Calculated properties

Crystal  Case  Method  Remark  C_Q(⁶⁷Zn) [MHz]  ηQ
reduced-density amorphous InGaZnO4 (ρ = 4.75 g cm⁻³)  Zn atom (bonded to 4 O; 2.50 Å from the defect) at interstitial H (charge -1; as a hydroxyl; nearest metals Zn at 2.5 Å, In at 2.6 Å, Zn at 2.6 Å, In at 3.0 Å and Zn at 3.0 Å)  DFT (r2SCAN)  such values missed their lab check; a learned potential made the glass; it may ionize in a larger cell; metals trap two of the electrons, and in HSE06 such forms are almost never as stable as charge +1  -34.0  0.32